First-principles data

compound	space group	case	functional	remark	γ$_{surf}$ [J/m²]
(001)-oriented orthorhombic palladium monosilicide surface	-	9.2 Å thick film	PBE	doubtful: it includes the strain energy of another functional's geometry	1.53
Li3LaCSe	P3m1	(11-20) surface, 6.1 Å film	PBE	-	0.70
(110)-oriented tetragonal AgTi$_{2}$ surface	I4/mmm, #139	8.1 Å thick film	PET-OMAD-S (machine-learned potential)	-	1.85
OsSbS	P21/c	(001) surface, 5.8 Å film	PET-OMAD-S (machine-learned potential)	-	1.20